First-principles data

Within r²SCAN+rVV10, wurtzite GaN alloyed with Be and Ge at 25% and 25% of the cation sites, respectively (stress-free, one quasi-random Ga24Be12Ge12N48 cell, lowest unconstrained path found for polarization reversal in 48 formula units) is found to have a V/N_cation at the transition state of 21.09 Å³, a lattice parameter ratio c/a of the transition-state structure of 1.649 and a calculated band gap (at the transition state) of 2.2 eV.
Within DD-r²SCAN, a Hf atom occupying an Al lattice site adjacent to a missing O atom in corundum (aluminium oxide) (in its lowest form at each charge) (remark: not checked against measurements) is found to have a relaxation volume in charge state 0 of 7.6 Å³.
Within LAK on r²SCAN geometries, an In atom (bonded to 5 O; 3.99 Å from the defect) at an O vacancy holding one H (charge +1; as H on metal; the missing O was bonded to 1 Ga and 3 Zn; nearest metals Zn at 1.6 Å, Ga at 2.3 Å, Zn at 2.5 Å, Ga at 3.0 Å and Zn at 3.2 Å) in amorphous InGaZnO_x (In/Ga/Zn molar ratio 1/3/6) (remark: such values missed their lab check, which had only other elements; a learned potential made the glass) is found to have a C_Q (e²qQ/h) of ¹¹⁵In of 294 MHz.
A Si atom occupying a Ga lattice site adjacent to a Zn atom occupying a Ga lattice site in gallium(III) nitride (charge 0, atom: N with 1 Si at 1.74 Å, 2 Ga at 1.96 to 1.97 Å and 1 Zn at 2.10 Å, 1.7 Å from the defect) was studied in HSE06 ΔSCF on r²SCAN geometries (remark: such values missed their lab check), where its N 1s binding energy shift with respect to the pristine bulk equals 0.04 eV.
Within r²SCAN+rVV10 on rev-vdW-DF2 geometries, an ordered monolayer of the phosphonic acid C6H7O3P (R-PO(OH)2 → RPO3* + H2, R = phenyl) on clean RuAl(110) surface (3.19 molecules per nm², 2 per cell) (remark: not checked against measurements; r2SCAN+rVV10's magnetism here may be an artefact; the molecules pull a cation off the surface, and may etch it) is found to have a ΔE_rxn per molecule (vs uncoated surface + gas, negative if favourable) of -2.90 eV.
an O dangling bond (backed by one Si) with added H near the interface of amorphous SiO2 on monolayer MoS2 (0.5 Å into the amorphous SiO2 from interface 1) was studied in r²SCAN+rVV10 (remark: one site in one model; a lower structure may be missing; the same calculation in HSE06 missed its lab check), where its ΔE of passivation with a H₂ molecular reference at EF = E_midgap(1L MoS₂), negative = exothermic equals -2.39 eV.
Within ωB97M(2) with measured sublimation enthalpies, the reaction Co(tmeda)Cl2(g) + 2 SiH(CH3)3(g) → Co(s) + tmeda(g) + 2 SiCl(CH3)3(g) + H2(g) (tmeda: tetramethylethylenediamine) (remark: the same calculation in ωB97M-V missed its lab check) is found to have a ΔH_298K for the reaction of -0.53 eV.
F out-diffusion at the N-terminated ε-TaN(101̄1) surface (the most weakly bound atom of an adsorbed layer of 4.8 F atoms/nm² (4 per cell), with the others left on the surface, from its most stable site up to 2.15 Å deep to that on the surface) was studied in rev-vdW-DF2 (remark: not checked against measurements; metastable, as a structure with a displaced host atom lies lower; the saddle leads to a state with a displaced host atom; not the effective barrier, as the route passes a lower minimum that would trap the atom), where its transition-state energy relative to the initial state, excluding zero-point energy equals 0.77 eV.
An O atom (bonded to 4 Zn at 1.95 to 2.09 Å) in amorphous ternary oxide containing indium and zinc in a mole ratio of 1 to 3 (defect-free, quenched sample 7) was studied in LAK on r²SCAN geometries (remark: such values missed their lab check; a learned potential made the glass), where its NQCC C_Q for ¹⁷O equals 1.80 MHz.
Within DFT-r2SCAN, an O atom (bonded to 1 Ga and 3 Zn; to 3 Zn without the defect; 3.56 Å from the defect) at interstitial H (charge +1; as a hydroxyl; nearest metals Ga at 2.5 Å, In at 2.7 Å, Zn at 2.7 Å, Zn at 2.7 Å and Zn at 2.9 Å) in amorphous In-Ga-Zn oxide (In:Ga:Zn = 1:1:2) (remark: not checked against measurements; a learned potential made the glass; without the cell's charged background, about 0.2 eV higher per unit of positive charge; with the core hole its sign may differ) is found to have a ΔEB(O 1s, initial state) with respect to the pristine-film O average of 0.36 eV and a defect-induced initial-state shift in the O 1s binding energy of the same atom of 1.09 eV.
the elementary step CH₃CH₂OH* → CH₃CH₂O* + H* on CO-covered Ru(0001) with 9.8 preadsorbed CO per nm² (1.02 nm² cell) was studied in RPBE//rev-vdW-DF2 (remark: the barrier may be too high, as the path starts above the reactants' lowest state; any barrier to entering the layer is left out), where its ETS − E(gas-phase reactant) equals 1.42 eV.
Within DFT-HSE06, C on O's site with added H near the interface of amorphous HfO2 on amorphous In3GaZn2O8 (6.4 Å into the amorphous In3GaZn2O8 from interface 2) (remark: one site in one model; this method missed its lab check) is found to have an isotropic C1̄3 HFC of the atom with the most spin, q = +4 of 153.4 MHz.
Within RPBE//rev-vdW-DF2, the reaction SiHCl3* → SiHCl2* + Cl* on Ni-terminated δ-Ni2Si(100) (axes b < a < c) precovered with 5.7 Cl per nm² (1.05 nm² cell) (remark: not checked against measurements; the layer rearranges into a higher form than its reference, and a lower one may exist) is found to have a ΔE_rxn (species adsorbed separately) of -0.19 eV.
An O atom (bonded to 3 In; 3.32 Å from the defect) at interstitial H (charge +1; as a hydroxyl; nearest metals In at 2.6 Å, In at 2.6 Å, In at 2.6 Å, In at 2.8 Å and In at 3.2 Å) in amorphous ternary oxide containing indium and gallium in a mole ratio of 3 to 1 was studied in DFT-r2SCAN (remark: not checked against measurements; a learned potential made the glass; includes a lasting rearrangement of the glass; without the cell's charged background, about 0.2 eV higher per unit of positive charge; with the core hole its sign may differ), where its ΔEB(O 1s, initial state) with respect to the pristine-film O average equals 0.12 eV and its defect-induced initial-state shift in the O 1s binding energy of the same atom equals 0.10 eV.
Within r²SCAN+rVV10, a C atom (in C6H6N; bonded to H and 2 C, and to Si of the surface) of reacted aniline (split into C6H6N (on Si) and H (on N)) on adsorbate-free β-Si₃N₄(101̄0) (coverage 0.76 per nm²) (remark: other products may be lower) is found to have a carbon–hydrogen bond length of 1.09 Å, a shortest C–C bond length of 1.43 Å, a maximum C–C bond length of 1.44 Å, an adsorbate–substrate bond distance d(C–Si) of 2.15 Å and a height above the topmost non-hydrogen atom of the adsorbate-free surface of 2.4 Å.
Within ωB97M-V//ωB97X-D3(BJ), gaseous Ru(NH2)F4 is found to have a spin multiplicity M of the ground electronic state of 2.
Within binary-encounter-Bethe (BEB) theory on G0W0 levels//ωB97X-D3(BJ), gaseous EtNH2 (name: ethylamine) (remark: not checked against measurements) is found to have a total electron-impact ionization cross section at 10 eV of 0.0394 Å², a total electron-impact ionization cross section at 12 eV of 0.276 Å², a total electron-impact ionization cross section at 15 eV of 0.954 Å², a total electron-impact ionization cross section at 20 eV of 2.86 Å², a total electron-impact ionization cross section at 30 eV of 5.76 Å² and a total electron-impact ionization cross section at 50 eV of 8.22 Å².
a near-interface S–H complex (S on the Si site) in SiO₂/Si(001) (4.0 Å into the Si from interface 1) was studied in DFT-r2SCAN (remark: one site in one model; not checked against measurements), where its energy of the passivation reaction with respect to free H₂ molecules, for a Fermi level at the center of the Si bandgap (negative values exothermic) equals -0.56 eV.
Within rev-vdW-DF2, an ordered monolayer of the phosphonic acid C10H6F17O3P (R-PO(OH)2 → RPO3H* + H*, R = 1H,1H,2H,2H-perfluorodecyl, H* on a surface anion) on clean hexagonal La₂O₃(0001) (2.99 molecules per nm², 2 per cell) (remark: protons moved, so the layer isn't quite the equation's product; includes a rearrangement of the surface) is found to have a gauche defect count of the molecular tails of 0 per cell, an average number of bonds between adsorbate and surface, Nb of 7 per molecule and a mean d(O_mol–La_surf) of 2.72 Å.
Within HSE06 on r²SCAN geometries, an O atom (bonded to 2 In and 1 Ga; 3.81 Å from the defect) at interstitial H (charge -1; as a hydroxyl; nearest metals In at 2.8 Å, In at 2.9 Å, Ga at 2.9 Å, In at 3.0 Å and In at 3.1 Å) in amorphous ternary oxide containing indium and gallium in a mole ratio of 2 to 1 (remark: such values missed their lab check; a learned potential made the glass; metals trap two of the electrons, and in HSE06 such forms are almost never as stable as charge +1; includes a lasting rearrangement of the glass) is found to have a NQCC C_Q for ¹⁷O of 4.24 MHz.
COOH adsorbed on PF₃-precovered Mo(110) with 3.6 PF₃ per nm² (1.12 nm² cell) was studied in r²SCAN+rVV10//rev-vdW-DF2 (remark: the same calculation in rev-vdW-DF2 missed its lab check on clean surfaces), where its formation energy taking H₂O(g), CH₄(g) and H₂(g) as reference states equals 0.55 eV and its change in E_ads with respect to the pristine surface (positive = less strongly bound) equals -0.05 eV.
the gas-phase dissociative ionization e⁻ + Fe(CO)3(NCMe) → Fe(CO)2(NCMe)⁺ (rearranged) + CO + 2 e⁻ (NCMe: acetonitrile) was studied in B2GP-PLYP-D3(BJ)//ωB97X-D3(BJ) (remark: not checked against measurements; spin-contaminated), where its thermochemical threshold at 0 K equals 7.21 eV.
An O atom (bonded to 1 In, 2 Ga and 1 Zn at 1.88 to 2.26 Å) in amorphous In-Ga-Zn oxide (In:Ga:Zn = 1:2:1) (defect-free, quenched sample 7) was studied in LAK on r²SCAN geometries (remark: such values missed their lab check; a learned potential made the glass), where its NQCC C_Q for ¹⁷O equals 3.11 MHz.
Sc on Hf's site next to a vacancy of O in HfZrO4 (Pc) (on the O site with 2 Hf + 1 Zr neighbours at a mean 2.11 Å, net spin 0 μB at charge +1 and 1 μB at charge 0) was studied in DD-r²SCAN (remark: the host also self-traps holes; such values missed their lab check), where its photon energy of vertical emission on hole capture at charge 0, if radiative equals 3.25 eV and its vertical excitation energy from the VBM to the defect level, initial charge state +1 equals 5.54 eV.